Computed values

MgSO4 (space group Cmcm) was studied in G0W0 with the Bethe-Salpeter equation (from r2SCAN), where its lowest direct exciton energy (G0W0+BSE) equals 8.85 eV and its theoretical binding energy of the exciton associated with the optical gap equals 1.05 eV. Within G0W0 with the Bethe-Salpeter equation (from r2SCAN), Al4Nb3O13F (space group P3) is found to have a lowest direct exciton energy (G0W0+BSE) of 4.33 eV and a theoretical binding energy of the exciton associated with the optical gap of 1.23 eV. Within G0W0 with the Bethe-Salpeter equation (from r2SCAN), calcite-type AlBO3 is found to have a lowest direct exciton energy (G0W0+BSE) of 8.28 eV and a theoretical binding energy of the exciton associated with the optical gap of 1.33 eV. K2NiF4-type Ca2GeO4 (space group I4/mmm) was studied in G0W0 with the Bethe-Salpeter equation (from r2SCAN), where its lowest direct exciton energy (G0W0+BSE) equals 5.99 eV and its theoretical binding energy of the exciton associated with the optical gap equals 0.40 eV. Within G0W0 with the Bethe-Salpeter equation (from r2SCAN), Ac2NI3 (space group C2/m) is found to have a lowest direct exciton energy (G0W0+BSE) of 2.10 eV and a theoretical binding energy of the exciton associated with the optical gap of 0.63 eV. Within G0W0 with the Wannier-Mott model (from r2SCAN), pyrochlore Cd2Sb2O7 (remark: with the binding by the Wannier-Mott model) is found to have a lowest direct exciton energy (G0W0+BSE) of 2.59 eV. Within G0W0 with the Bethe-Salpeter equation (from r2SCAN), AcBN2 (space group P-1) is found to have a lowest direct exciton energy (G0W0+BSE) of 3.23 eV. Within G0W0 with the Bethe-Salpeter equation (from r2SCAN), NbSbO4 (space group Pna21) is found to have a lowest direct exciton energy (G0W0+BSE) of 3.96 eV and a theoretical binding energy of the exciton associated with the optical gap of 0.41 eV. SrB4O7 (space group P4_12_12) was studied in G0W0 with the Bethe-Salpeter equation (from r2SCAN), where its lowest direct exciton energy (G0W0+BSE) equals 10.04 eV and its theoretical binding energy of the exciton associated with the optical gap equals 1.05 eV. Within G0W0 with the Bethe-Salpeter equation (from r2SCAN), Ca3Nb4O12F2 (space group R-3m) is found to have a lowest direct exciton energy (G0W0+BSE) of 4.04 eV and a theoretical binding energy of the exciton associated with the optical gap of 0.73 eV. Mg2BeSi3N6 (space group P1) was studied in G0W0 with the Bethe-Salpeter equation (from r2SCAN), where its lowest direct exciton energy (G0W0+BSE) equals 6.57 eV and its theoretical binding energy of the exciton associated with the optical gap equals 0.34 eV.